First-principles data

DD-PBE0 on HSE06 geometries run on indium gallium zinc oxide InGaZnO4 in P2/m, point defect Co_Ga, Ga and Zn ordered in rows, charge -1, spin 3/2, about Cs symmetry, nucleus: O with 1 Ga at 1.85 Å, 2 Zn at 1.95 to 2.19 Å and 1 Co at 2.02 Å, 2.02 Å from the atom with the most spin, mean of 2 alike finished: isotropic ¹⁷O hyperfine coupling a = -13.0 MHz, axial ¹⁷O hyperfine coupling b (A∥ = a + 2b) = -2.15 MHz, quadrupole coupling eQVzz/h of ¹⁷O = 3.74 MHz, net spin on the atom (in its Voronoi cell) = 0.045 electrons
DD-r2SCAN + one-dimensional multiphonon theory with HSE06 coupling run on rutile GeO2, point defect N_O, M_tot = 1 μ_B at q = +4, M_tot = 0 μ_B at q = +3, metastable state at q = +3 (remark: it has rearranged away from the named sites; the same atoms are lower as another defect; one charge is never the lowest (negative U); from an extrapolated curve; other routes probably dominate; depends on where the coupling is taken; such values missed their lab check badly, and real capture can be far faster) finished: direct multiphonon capture cross-section at 300 K (electron capture at charge +4) = 1.1e-18 cm²
rev-vdW-DF2 with HSE06 band edges run on zinc-blende CdTe in F-43m, interstitial Ti, with the pure elements as reservoirs (remark: a lower state may be missing; not checked against measurements) finished: formation energy with Fermi level in mid gap = 1.25 eV, most stable charge with Fermi level in mid gap = 2 e
r2SCAN on HSE06 geometries run on wurtzite AlN in P63mc, C on N's site next to Y on Al's site, charge 0, spin 1/2, about C3v symmetry, nucleus: Al with 3 N at 1.88 to 1.89 Å and 1 C at 1.94 Å, 1.94 Å from the atom with the most spin, mean of 3 alike (remark: the isotropic part lacks core polarization) finished: isotropic ²⁷Al hyperfine coupling a = -31.3 MHz, axial ²⁷Al hyperfine coupling b (A∥ = a + 2b) = 1.03 MHz
LDA run on tetragonal (P42/nmc) phase of Hf0.5Zr0.5O2 doped with K on 6.25% of cation sites, with 4.69% of the O sites vacant for charge compensation, cell and ions relaxed to zero stress, single Hf15Zr15K2O61 SQS cell (remark: the same calculation in r2SCAN+rVV10 missed its lab check; a more distorted form of the stress-free polar phase is lower; the tetragonal cell is distorted, and is tetragonal only on average) finished: energy relative to the polar Pca21 phase = -63.8 meV per formula unit
ωB97M-V//ωB97X-D3(BJ) run on gas-phase dissociation NbCl4(OiPr)⁻ → NbCl4 + OiPr⁻ (remark: not checked against measurements) finished: dissociation energy at 0 K = 4.50 eV
r2SCAN run on non-crystalline Ga2O3, O atom (bonded to 3 Ga; to 4 Ga without the defect; 3.26 Å from the defect) at an O vacancy (charge +2; the missing O was bonded to 3 Ga; nearest metals Ga at 1.6 Å, Ga at 2.1 Å, Ga at 2.2 Å, Ga at 3.1 Å and Ga at 3.3 Å) (remark: not checked against measurements; a learned potential made the glass; includes a lasting rearrangement of the glass; without the cell's charged background, about 0.2 eV higher per unit of positive charge; with the core hole its sign may differ) finished: initial-state O 1s binding-energy shift (relative to its element's mean in the defect-free film) = 0.06 eV, initial-state O 1s binding-energy shift (relative to the same atom without the defect) = -0.20 eV
LAK on r2SCAN geometries run on amorphous mixed oxide of indium, gallium and zinc in the atomic proportions 1:3:6, O atom (of a hydroxyl; neighbours Ga at 1.87 Å (which has 5 O), Zn at 2.05 Å (4 O); H at 1.022 Å; 1.02 Å from the defect) at interstitial H (charge +1; as a hydroxyl; nearest metals Ga at 2.4 Å, Ga at 2.5 Å, Zn at 2.6 Å, Zn at 2.7 Å and Ga at 2.9 Å) (remark: such values missed their lab check; a learned potential made the glass) finished: quadrupole coupling C_Q of ¹⁷O = 5.09 MHz, field-gradient asymmetry η = 0.49